{"formula": "bare β-Si3N4(10-10)", "case": "recoil ejection of N from the surface, individual trajectory of nitrogen recoiling perpendicularly outward from the very top of the slab, initial kinetic energy 10.2 eV, 2 N–Si bonds to the surface, 0 K, 1.32 nm² cell", "xc": "r²SCAN molecular dynamics", "net potential-energy increase ΔEp after 60.62 fs [eV]": 8.25}
{"formula": "reaction of OH⁻ with GeH(GeH3)2-H (a germanium cluster model) in water that breaks the Ge–H bond", "case": "1 further explicit water, etchant at 1 mol/L, direct path with no adduct", "xc": "ωB97M-V/C-PCM//B3LYP-D4", "remark": "this method missed its lab check; with so few waters the separated reactants lie too high, so the etchant seems too reactive; ωB97M-V's barriers for Ge and SiGe are far above those from measured etch rates", "ΔG‡ at 25 °C (maximum rise in G from the reactants or any prior minimum) [kJ mol⁻¹]": 87.6, "log10 of the Eyring rate constant per bond (s⁻¹) at 25 °C and 1 M etchant": -2.6}
{"formula": "tetragonal (P42/nmc) phase of HfO2 doped with Mg on 3.12% of cation sites, with 1.56% of the O sites vacant for charge compensation", "case": "epitaxially strained to the (111) plane of the polar phase at -1% biaxial strain, in its own lowest-energy orientation, single Hf31MgO63 SQS", "xc": "r²SCAN+rVV10", "remark": "the tetragonal cell is distorted, and is tetragonal only on average", "mass density [g/cm³]": 10.351, "effective polar phonon frequency [cm^-1]": 235}
{"formula": "rutile cell of 8 TiO2 formula units in which 1 Al and 1 P occupy Ti sites", "case": "lowest-energy configuration in the search, zero-stress geometry, symmetry P1, a ≤ b along the parent rutile axes", "xc": "r²SCAN+rVV10", "remark": "not checked against measurements; the cell is polar, so this may be a frozen ferroelectric's response; undoped rutile TiO2 comes out much too soft; includes local shifts around the defects", "formal-charge ionic polarization [μC cm⁻²]": 28.5}
{"formula": "wurtzite GaN", "sg": "P63mc", "case": "Si on Ga's site next to a vacancy of Ga, charge 0, spin 1, about C1 symmetry, nucleus: Ga with 4 N at 1.93 to 1.95 Å, 3.89 Å from the atom with the most spin", "xc": "PBEsol on HSE06 geometries", "remark": "the ground state is unsure; the isotropic part lacks core polarization", "isotropic hyperfine parameter a(⁶⁹Ga) [MHz]": -39.5, "anisotropic part (A∥ − a_iso)/2 of the ⁶⁹Ga hyperfine interaction [MHz]": 1.72}
{"formula": "4H-silicon carbide", "case": "substitutional Gd impurity at the C site, at the 2a Wyckoff position with 4 Si nearest neighbours, average distance 1.89 Å", "xc": "HSE06", "minimum Gd–Si interatomic distance in charge state +2 [Å]": 2.37, "Δr(Gd) from the lattice site, q = +2 [Å]": 0.97, "minimum Gd–Si interatomic distance in charge state +1 [Å]": 2.36, "Δr(Gd) from the lattice site, q = +1 [Å]": 0.94, "minimum Gd–C interatomic distance in charge state -1 [Å]": 2.44, "Δr(Gd) from the lattice site, q = -1 [Å]": 0.92}
{"formula": "clean m-HfO2(-111)", "case": "F atom (in C4F5; bonded to C; F-C 1.38 Å; one of 2 alike) of reacted hexafluorobutadiene (split into C4F5 (on Hf and O) and F (on Hf)), surface concentration Γ = 0.76 nm⁻²", "xc": "r²SCAN on r²SCAN+rVV10 geometries", "remark": "other products may be lower", "ground-state partial charge on F from Bader analysis [e]": -0.65, "final-state partial charge on F from Bader analysis, including the charge of the core hole [e]": 0.06, "screening electrons gained by the adsorbate with the core hole (Bader count, which overstates charge transfer)": 0.20, "range of initial-state F 1s core-level shifts among like atoms (max − min) [eV]": 0.22}
{"formula": "zinc-blende SiGe", "sg": "F-43m", "case": "interstitial F, an ordered alloy, charge 0, spin 1/2, about Cs symmetry, nucleus: Ge with 1 F at 2.20 Å and 3 Si at 2.36 Å, with the most spin", "xc": "PBEsol on HSE06 geometries", "remark": "this charge is never the stable one; the isotropic part lacks core polarization", "⁷³Ge Fermi contact hyperfine interaction [MHz]": -66.3, "⁷³Ge anisotropic hf coupling A_aniso (A∥ = A_iso + 2A_aniso) [MHz]": -10.9}